First-principles data

dried amorphous SiO2, with strained, exposed Si and 1.4 free OH per nm², GeH4 adsorbed, 1.45 nm² cell
functional: r²SCAN+rVV10
remark: not checked against measurements; one patch of a glass that a learned potential made; the slab has a lower form
molecular adsorption energy (negative if bound): -0.31 eV

bare W(110), bis(ethylbenzene)molybdenum adsorbed on a full inhibitor layer of butylphosphonic acid (bound by BuPO3H2 → PC4H10O3* + ½ H2; 5.4 per nm²), 1.48 nm² cell
functional: r²SCAN+rVV10
remark: not checked against measurements
molecular adsorption energy (negative if bound): -0.64 eV

bare Cu(111), butanoic acid adsorbed, 0.88 nm² cell
functional: optB88-vdW//r²SCAN+rVV10
remark: not checked against measurements
molecular adsorption energy (negative if bound): -0.69 eV

clean TiN(100), dicarbonyl(methylcyclopentadienyl)(nitrosyl)molybdenum adsorbed on a full inhibitor layer of acetic acid (bound by AcOH → C2H3O2* + ½ H2; 5.6 per nm²), less one molecule per cell,, supercell area of 1.78 nm²
functional: rev-vdW-DF2//r²SCAN+rVV10
remark: not checked against measurements; its electronic state is in doubt
molecular adsorption energy (negative if bound): -0.97 eV

amorphous Si3N4 with 4.3 NH2 and 4.3 NH per nm², tetrakis(dimethylamido)hafnium adsorbed on a full inhibitor layer of butyltrihydroxysilane (bound by Si(nBu)(OH)3 + NH2* → SiC4H11O3* + NH3; 3.4 per nm²), less one molecule per cell,, 1.16 nm² cell
functional: ωB97M-V//r²SCAN+rVV10
remark: not checked against measurements; one patch of a glass that a learned potential made; the reference layer relaxed to a lower form; the slab has a lower form
molecular adsorption energy (negative if bound): -1.36 eV

bare Mo(110), isopropanol adsorbed, 1.12 nm² cell
functional: r²SCAN+rVV10
molecular adsorption energy (negative if bound): -1.21 eV

pristine Ru(0001), 1,3-diisopropylimidazol-2-ylidene adsorbed, supercell area of 1.01 nm²
functional: optB88-vdW//r²SCAN+rVV10
remark: not checked against measurements; crowded by its periodic images
molecular adsorption energy (negative if bound): -2.68 eV

a-HfO₂ (6.7 OH/nm²), dichlorobis(cyclopentadienyl)hafnium adsorbed on a full inhibitor layer of acetylacetone (enol) (bound by Hacac + OH* → C5H7O2* + H2O; 3.3 per nm²), supercell area of 1.19 nm²
functional: HSE06-D3(BJ)//r²SCAN+rVV10
remark: not checked against measurements; one patch of a glass that a learned potential made
molecular adsorption energy (negative if bound): -0.81 eV

a-Al₂O₃ (7.2 OH/nm²), MoO2Cl2 adsorbed on a full inhibitor layer of 1,2,4-triazole (bound by triazole + OH* → C2H2N3* + H2O; 2.7 per nm²), supercell area of 1.11 nm²
functional: optB88-vdW//r²SCAN+rVV10
remark: not checked against measurements; one patch of a glass that a learned potential made; the slab has a lower form
molecular adsorption energy (negative if bound): -1.37 eV

a-WO₃ with 4.1 OH/nm² (W native oxide model), (dimethylamino)trimethylsilane adsorbed, supercell area of 1.46 nm²
functional: r²SCAN+rVV10
remark: not checked against measurements; one patch of a glass that a learned potential made
molecular adsorption energy (negative if bound): -0.90 eV

pristine Co(0001), tricarbonyl(2,3-dimethylbutadiene)ruthenium adsorbed, supercell area of 0.84 nm²
functional: rev-vdW-DF2//r²SCAN+rVV10
remark: this method missed its lab check on desorption
molecular adsorption energy (negative if bound): -2.55 eV

a-TiO₂ (4.1 OH/nm²), bis(ethylcyclopentadienyl)ruthenium adsorbed on a full inhibitor layer of ethanol (bound by EtOH + OH* → C2H5O* + H2O; 4.1 per nm²), less one molecule per cell,, supercell area of 1.46 nm²
functional: HSE06-D3(BJ)//r²SCAN+rVV10
remark: not checked against measurements; one patch of a glass that a learned potential made
molecular adsorption energy (negative if bound): -0.94 eV